Formula & Space group & Method & E$_{VBM}$ − E$_{VBM}$(opposite spin) [eV] & Opposite-spin conduction band edge above the CBM [eV] \\
\hline
BaCaCoF6 & P-31c & r²SCAN+U & 0.88 & 0.56 \\
PbVF$_{6}$ & P-1, no. 2 & r²SCAN+U & 1.72 & 0.72 \\
ZnNiCoF$_{6}$ & P-31c, no. 163 & r²SCAN+U & 0.72 & 0.01 \\
CaU(PO$_{4}$)$_{2}$ & Pnma, no. 62 & r²SCAN+U & 1.52 & 1.01 \\
CsEu2Cl5 & I4/mcm & r²SCAN+rVV10 & 4.12 & 0.67 \\
VSb(SeO$_{3}$)$_{4}$ & P2$_{1}$/c, no. 14 & DFT-r2SCAN & 2.30 & 0.27 \\
TlBaPuCl$_{6}$ & Cc, no. 9 & r²SCAN+U & 0.99 & 1.63 \\
Li$_{4}$Ni$_{3}$SnO$_{8}$ & C2/m, no. 12 & r²SCAN+U & 0.88 & 1.57 \\
Ca$_{4}$YbO(BO$_{3}$)$_{3}$ & Cm, no. 8 & DFT-r2SCAN & 0.38 & 3.88 \\
Ni$_{3}$(AsO$_{4}$)$_{2}$ & Cmce, no. 64 & r²SCAN+U & 0.14 & 0.08 \\
TlBi2NiO6 & R3 & r²SCAN+U & 0.14 & 1.89 \\
RbCaTiF$_{6}$ & Imma, no. 74 & r²SCAN+U & 3.99 & 0.59 \\